Compound & Space group & Functional & Result \\
\hline
Au$_{3}$IrBa$_{7}$ & No. 8 & r2SCAN & compression modulus 21 GPa \\
Mo$_{2}$K$_{3}$RbO$_{8}$ & No. 164 & r2SCAN & electron occupation of the 4p subshell per rubidium atom 6.0; occupied Rb 4p band centre relative to the VBM -7.93 eV; electron occupation of the 3p subshell per potassium atom 6.0; occupied K 3p band centre relative to the VBM -11.42 eV; electron occupation of the 4d subshell per molybdenum atom 3.5; occupied Mo 4d band centre relative to the VBM -2.94 eV \\